We ran PBEsol on the (001) face of cubic iron in Fm-3m (d_slab = 10.2 Å) (remark: doubtful) and found that its net magnetic moment μ is 1.75 μB/atom.
When cubic neodymium hexaboride in Pm-3m is calculated with r²SCAN, the net magnetic moment μ is 0.48 μB/atom.
When CoPd (Fm-3m) is measured, the saturation moment per atom is 1.16 μB (extrapolated to 0 K and infinite field, magnetic induction). When rhombohedral CoPd in R-3m is calculated with PBEsol, the net magnetic moment μ is 1.06 μB/atom.
When a sheet of 2H-vanadium disulfide (layer count 4) is calculated with r²SCAN, the net magnetic moment μ is 0.32 μB/atom.
When Ni (Fm-3m) is measured, the saturation moment per atom is 0.606 μB (at absolute zero). We ran PBEsol on hcp Ni in P63/mmc and found that its net magnetic moment μ is 0.63 μB/atom.
When orthorhombic SrNiO2 in Cmcm is calculated with r²SCAN, the net magnetic moment μ is 0.00 μB/atom.
We ran PW91 on a sheet of HfVS4 and found that its net magnetic moment μ is 0.17 μB/atom.
We ran LDA on the (110) face of tetragonal CoRu in P4/mmm (d_slab = 10.8 Å) (remark: doubtful) and found that its net magnetic moment μ is 0.00 μB/atom.
We ran PBE+U on the (10-10) face of rhombohedral cobalt trifluoride in R-3c (d_slab = 5.9 Å) (remark: not the ground state) and found that its net magnetic moment μ is 1.00 μB/atom.
We ran rev-vdW-DF2 on a sheet of tetragonal iron(II) telluride (layer count 2) and found that its net magnetic moment μ is 1.00 μB/atom.
When cubic PdFe3 in Fm-3m is calculated with PBEsol, the net magnetic moment μ is 2.18 μB/atom.
When the (010) face of monoclinic CoNiCuSn in P2_1/m (d_slab = 8.6 Å) is calculated with PBE, the net magnetic moment μ is 0.40 μB/atom.